{"formula": "thermal ALD cycle Mo(C6H6)2 / purge / NH3 / purge for Mo on Mo(110)", "case": "doses: 10 Pa for 2 s then 100 Pa for 10 s, with 5 s purges", "xc": "a mean-field microkinetic model on RPBE//rev-vdW-DF2 (worse than guessing on published processes)", "remark": "this model missed its lab check; the model has no sink for the precursor's carbon, so any that stays limits growth; self-limited growth, with solid Mo2C favoured; the precursor alone deposits more if its residues can form a compound; growth that counts as self-limited may still rise with the dose", "net Mo growth per cycle at 300 °C [atoms/nm²]": 3.8}
{"formula": "thermal ALD of Mo3Si on Si-terminated Mo3Si(110) from Mo(N(CH3)2)4, then SiCl4, then H2", "case": "doses: 10 Pa for 2 s then 100 Pa for 10 s then 100 Pa for 10 s, with 5 s purges", "xc": "a mean-field microkinetic model on r2SCAN+rVV10//rev-vdW-DF2 (worse than guessing on published processes)", "remark": "this model missed its lab check; growth from the precursor alone may be false; the model has no sink for the precursor's carbon, so any that stays limits growth; saturation is unsure, as dense layers rebuild the surface; self-limited growth; the precursor alone deposits more if its residues can form a compound; growth that counts as self-limited may still rise with the dose", "net Mo growth per cycle at 400 °C [atoms/nm²]": 6.6, "net Si growth per cycle at 400 °C [atoms/nm²]": 2.1}
{"formula": "MoF5/SiH4 thermal ALD of MoSi2 (MoF5 dosed first) on Si-terminated t-MoSi2(112) (t = tetragonal)", "case": "doses: 10 Pa for 2 s then 100 Pa for 10 s, with 5 s purges", "xc": "a mean-field microkinetic model on r2SCAN+rVV10//rev-vdW-DF2 (worse than guessing on published processes)", "remark": "this model missed its lab check; growth from the precursor alone may be false; saturation is unsure, as dense layers rebuild the surface; self-limited growth; the amount may depend on the film's assumed reach; growth that counts as self-limited may still rise with the dose", "net Mo growth per cycle at 300 °C [atoms/nm²]": 2.5, "net Si growth per cycle at 300 °C [atoms/nm²]": 3.7, "net Mo growth per cycle at 400 °C [atoms/nm²]": 4.2, "net Si growth per cycle at 400 °C [atoms/nm²]": 8.5}